rock-salt SrO, temperature: 300, grain: 20, mass of: O, mass: 4.0 by Boltzmann equation in r²SCAN, with O's mass set to 4 -> κ_l,avg (300 K, BTE, r2SCAN, mass of one element modified) 28.75 W/(m·K), lattice thermal conductivity along the most conductive direction at 300 K (BTE, r2SCAN, atomic mass of one element changed) 28.75 W/(m·K), lattice thermal conductivity along the least conductive direction at 300 K (BTE, r2SCAN, one element's atomic mass modified) 28.75 W/(m·K), κ_lat anisotropy ratio (max/min) at 300 K from the r2SCAN phonon BTE with mass substitution on a single element 1.00, mean phonon thermal conductivity of the isotopically pure crystal at 300 K from the Boltzmann transport equation in r2SCAN, with the mass of one element altered 29.75 W/(m·K), mean phonon Γ/ω at 300 K (r2SCAN BTE, atomic mass of one species altered) 2.02 %
Sr2AgAl3 (Cm) by r²SCAN -> density ρ 3.99 g/cm^3, energy above the convex hull of competing phases 20 meV/atom, crystal binding energy relative to isolated atoms 3.15 eV/atom, electronic density of states at the Fermi level N(E_F) 0.63 per eV per atom
monoclinic CuErLi2Br6 (C2, No. 5) by r²SCAN+rVV10 -> lowest zone-center optical phonon frequency 53 cm^-1, frequency of the highest optical mode at the Γ point (LO–TO splitting included) 287 cm^-1, average polar-mode frequency ⟨ω⟩ 128 cm^-1
rhombohedral Ni15Fe2Y2 (R-3m, No. 166) by r²SCAN -> ratio of the second-largest to the largest principal plasma energy 0.98, solar absorption efficiency of a flat surface 34 %, light transmittance τ_v of a layer of thickness 10 nm under daylight illumination 19 %, plasmonic quality factor −ε_1/ε_2 at 633 nm 0.19, reflectance at 633 nm 60 %, polarization-dependent reflectance difference (633 nm) 1 points